Calculated properties

formula & space group & system & theory & remark & result \\
\hline
thermal ALD of Ni2Si on Ni-terminated δ-Ni2Si(100) (axes b < a < c) from Ni(dmap)2, then SiH3CH3 & - & doses: 10 Pa for 2 s then 100 Pa for 10 s, with 5 s purges, dmap: 1-dimethylamino-2-propoxide & a mean-field microkinetic model on RPBE//rev-vdW-DF2 (worse than guessing on published processes) & this model missed its lab check; growth from the precursor alone may be false; the model has no sink for the precursor's carbon, so any that stays limits growth; saturation is unsure, as dense layers rebuild the surface; no growth of Ni2Si, with solid C favoured; that may be false, as this functional puts deposition too far uphill; not yet steady & net per-cycle Ni growth at 100 °C 0.00 atoms/nm²; net per-cycle Si growth at 100 °C 0.0069 atoms/nm²; net per-cycle Ni growth at 200 °C 0.00 atoms/nm²; net per-cycle Si growth at 200 °C 0.00 atoms/nm² \\
Si-I & - & Sb(Si), charge state +1, free-carrier scattering neglected, defect concentration 1 × 10²⁰ cm⁻³, T = 300 K, RTA & HSE06 (partly with r2SCAN force constants) + T-matrix and Boltzmann transport & the same calculation in r2SCAN missed its lab check on dopants that give free carriers & frequency below which phonons carry 50% of the heat 1.7 THz; phonon MFP at 50% thermal conductivity accumulation 870 nm \\
a-Al₂O₃ (7.2 OH/nm²) & - & reaction [C6H4N3]* + MoCl5 → Cl* + [C6H4N3]MoCl4 at a full inhibitor layer of benzotriazole (bound by benzotriazole + OH* → C6H4N3* + H2O; 3.6 per nm²), less one molecule per cell,, in-plane cell area 1.11 nm² & r2SCAN+rVV10 & not checked against measurements; from a constrained structure, not a true saddle; one patch of a glass that a learned potential made; the slab has a lower form; the true top may be higher & ΔE‡ relative to the separated reactants 0.01 eV; activation energy from the adsorbed state 1.56 eV \\
bare Cu(111) & - & HfCl4 adsorbed on a full inhibitor layer of iodoethane (bound by EtI → C2H5* + I*; 2.7 per nm²), less one molecule per cell,, 1.48 nm² cell, gas at 10 Pa & transition-state theory on optB88-vdW//r2SCAN+rVV10 & not checked against measurements; with estimated vibrations & log10 θeq of the intact molecule at 250 °C, neglecting reactions -2.9 \\
amorphous InGaZnO₄ quenched at 270 K/ps & - & In atom (with a share of the trapped electrons; neighbours O at 2.16, 2.19 and 2.19 Å; nearest metal In at 2.85 Å; 2.6 Å from the defect) at interstitial H (charge -1; as a hydroxyl; nearest metals Ga at 2.2 Å, In at 2.6 Å, In at 2.6 Å, Zn at 2.9 Å and In at 3.4 Å) & HSE06 ΔSCF on r2SCAN geometries & not checked against measurements; a learned potential made the glass; it may ionize in a larger cell; metals trap two of the electrons, and in HSE06 such forms are almost never as stable as charge +1; without the cell's charged background, about 0.2 eV higher per unit of positive charge & In 3d core-level binding energy shift relative to the In average in the defect-free film 0.06 eV \\
gas-phase HfCl₄···SiH(CH₃)₃ adduct formed prior to ligand exchange to HfHCl₃ and SiCl(CH₃)₃ & - & total electron spin 0 & r2SCAN-D4//ωB97X-D3(BJ) & not checked against measurements & ΔH(298 K) relative to separated reactants -29.3 kJ/mol \\
pristine Ru(0001) & - & reaction Ru(C6H6)(chd) → Ru(chd)* + C6H6* (Ru(C6H6)(chd) = (benzene)(1,3-cyclohexadiene)ruthenium) at a full inhibitor layer of aniline (bound by aniline → C6H6N* + ½ H2; 1.9 per nm²), in-plane cell area 1.57 nm² & optB88-vdW//r2SCAN+rVV10 & not checked against measurements; a spectator ligand has slipped on or left its metal; the inhibitors move aside, over an unknown barrier & reaction energy with the products still adsorbed, referenced to the separated reactants -1.01 eV \\
α-cristobalite SiO₂(101) slab with single (Q3) silanols at a coverage of 4.9 nm⁻² & - & C atom (in C4H13N2OZr; bonded to 3 H and N; C-N 1.47 Å; one of 3 alike) of the adsorbed product of the step O-Zr(NMe2)3* + H2O → O-Zr(NMe2)2(OH)* + HNMe2 (earlier: Zr(NMe2)4 binds at O-H and loses NMe2 as HNMe2), at a coverage of 0.61/nm² & HSE06 ΔSCF on r2SCAN+rVV10 geometries & not checked against measurements; the product may have lower forms & carbon 1s binding energy minus that of carbon bonded to 3 hydrogen atoms and one nitrogen atom in gaseous Zr(NMe2)4 0.05 eV \\
gaseous [ZnBr2]2 & - & name: zinc dibromide dimer & ωB97M-V without VV10//ωB97X-D3(BJ) & - & dipole moment 0.02 D \\
free-standing HfO₂ slab (parent phase: tetragonal P42/nmc, orientation: (100), cation layers: 8) & - & pristine surface, indexed using lattice parameters 3.6, 3.6 and 5.2 Å & r2SCAN+rVV10 & not checked against measurements; the film left that phase as it relaxed, and what it became depends on the search & cation Bader charge averaged over cation layer 1 on both sides (layer 1 = outermost) 2.60 e; cation Bader charge averaged over cation layer 2 on both sides (layer 1 = outermost) 2.63 e; cation Bader charge averaged over cation layer 3 on both sides (layer 1 = outermost) 2.64 e; cation Bader charge averaged over cation layer 4 on both sides (layer 1 = outermost) 2.65 e \\
fcc Ir symmetric tilt Σ5 (210)/[001] GB with F solute & - & solute concentration at the boundary of 1 atom/0.83 nm² & GGA-PBEsol & the same calculation in r2SCAN missed its lab check & lowest segregation energy, referenced to a substitutional site in bulk Ir (negative values favour segregation) -1.43 eV \\
4-layer MoSe₂ slab with the stacking sequence AbA BcB AbA BcB & - & stacking listed bottom to top, anions in uppercase, under an out-of-plane electric field D/ε0, positive pointing up, fixed atomic positions, step = top minus bottom vacuum potential, excluding the drop of the applied field itself & DFT-LDA & not checked against measurements & electrostatic potential step at D/ε0 = 2 V/nm 4448.9 mV \\
CrB-type ScSi & Cmcm & - & LAK & not checked against measurements & total Fermi surface area, summed over both spins 20.6 Å⁻²; ⟨vF⟩ 5.18 ×10⁵ m/s; N(EF) 0.468 states/(eV atom) \\
WSi2 & I4/mmm & randomly placed interstitial N atoms, 3.2 per 100 lattice sites & GGA-PBEsol & - & ρ 9.79 g/cc; volumetric strain with respect to the ideal crystal with an equal number of sites (error bar of at least 0.5 percentage points) 2.2 % \\
4H-SiC & P63mc & Sb on Si's site, 4H polytype, hexagonal (h) Si site, charge +1, no free-carrier scattering, 1e20 defects/cm³, averaged over directions & r2SCAN + T-matrix and Boltzmann transport & this method missed its lab check on dopants that give free carriers & κL (300 K, defect mass perturbation only) 167 W m⁻¹ K⁻¹ \\
Hf vacancy in freestanding monolayer 1T-HfSe₂ & - & - & r2SCAN+rVV10 & such values missed their lab check & (0/-2) transition level above the valence band 0.70 eV; (0/-2) transition level below the conduction band 0.26 eV; position of the 0/-2 defect transition level relative to E_vac -5.20 eV \\
initially adsorbate-free W(110) slab with Cl added at an areal density of 10.6 nm⁻² & - & recoil ejection of Cl from the surface, outermost Cl coordinated to 1 W of the surface, kicked straight out along the normal, lateral cell area 0.85 nm², 0 K & RPBE on r2SCAN geometries & the same calculation in r2SCAN missed its lab check on differences between elements' cohesive energies & energy cost of removing a neutral chlorine atom with all atomic positions fixed 3.09 eV \\
the gas-phase ligand exchange TiF4 + BH3 → TiHF3 + BH2F & - & - & ωB97X-D3(BJ) & - & bond length r(Ti–F) (reactant 1, reacting bond) 1.74 Å; Ti–F Mayer bond order in the first reactant (reacting bond) 0.98; Ti partial charge in the first reactant (Hirshfeld scheme) 0.84 e; B–H bond length (reacting bond, second reactant) 1.20 Å; Mayer bond order (MBO) of the reactive B–H bond in the second reactant 0.98; Hirshfeld (stockholder) charge of boron in the second reactant 0.18 e \\
one K atom on free-standing monolayer 1T-HfSe2 with two Se vacancies, one in each face and as close as they can be & - & - & rev-vdW-DF2 on r2SCAN+rVV10 geometries & the same calculation in r2SCAN+rVV10 missed its lab check; the empty opening is metastable & binding strength at the deepest site, measured from the isolated atom (positive if bound) 2.22 eV; energy at the top of the pass-through barrier, relative to the atom far from the sheet -0.12 eV; energy at the most stable site relative to an adatom on the pristine sheet 0.28 eV; relative energy of the pass-through transition state (zero: adatom on pristine sheet) 2.37 eV \\
P42/nmc-phase Hf₀.₅Zr₀.₅O₂ whose cation sites are 6.25% Sc and whose O sites are 1.56% vacant, the vacancies compensating the dopant & - & film constrained in plane to the (111) net of the polar phase, biaxially strained by +2%, own lowest-energy orientation, alloy modeled by one Hf₁₅Zr₁₅Sc₂O₆₃ SQS & r²SCAN & the same calculation in r2SCAN+rVV10 missed its lab check; the tetragonal cell is distorted, and is tetragonal only on average & mean static k value at fixed strain 37.5; clamped out-of-plane static dielectric constant, with the fourfold axis tilted about 55° from the normal 26.4; lowest principal static dielectric constant at constant strain 19.8; intermediate principal static dielectric constant at constant strain 32.5; largest principal low-frequency dielectric constant, clamped (fixed strain) 60.1 \\
the reaction N(CH3)2* + N2H4* → HN(CH3)2* + NH2NH* on Mo(111) & - & - & r2SCAN+rVV10//rev-vdW-DF2 & the same calculation in rev-vdW-DF2 missed its lab check & energy barrier measured from the isolated adsorbed reactants 0.41 eV \\
cubic TaN & Fm-3m & random substitution of tantalum by silicon, 24% of Ta sites, equivalent to 12.0 per 100 total lattice sites & r2SCAN on PBEsol geometries & the perfect host distorts too; many defects may have changed form on relaxing & approximate percentage of the projected density of states at EF on Ta atoms 85 %; approximate percentage of the projected density of states at EF on N atoms 13 %; approximate percentage of the projected density of states at EF on Si atoms 3 % \\
Cu₂O(100) with a bridging OH density of 5.6 nm⁻², as a model of the native oxide on Cu & - & reaction HfCl4 → HfCl3* + Cl* at a full inhibitor layer of ethanol (bound by EtOH + OH* → C2H5O* + H2O; 5.6 per nm²), less one molecule per cell,, 1.43 nm² supercell, gas pressure 10 Pa & transition-state theory on HSE06-D3(BJ)//r2SCAN+rVV10 & not checked against measurements; a higher saddle may lie on the way; a product has no bond to the surface, and might desorb; with estimated vibrations & lg(k_rev/s⁻¹), T = 250 °C 2.7 \\
gaseous TaCl4(OAc) & - & name: (acetato)tetrachlorotantalum & binary-encounter-Bethe (BEB) theory on Hartree-Fock orbitals with an ωB97M-V threshold & not checked against measurements; Hartree-Fock's electronic state may differ from DFT's & total ionization cross section at an incident electron energy of 12 eV 0.0980 Å²; total ionization cross section at an incident electron energy of 15 eV 1.57 Å²; total ionization cross section at an incident electron energy of 20 eV 6.21 Å²; total ionization cross section at an incident electron energy of 30 eV 13.3 Å²; total ionization cross section at an incident electron energy of 50 eV 19.5 Å²; total ionization cross section at an incident electron energy of 70 eV 21.2 Å² \\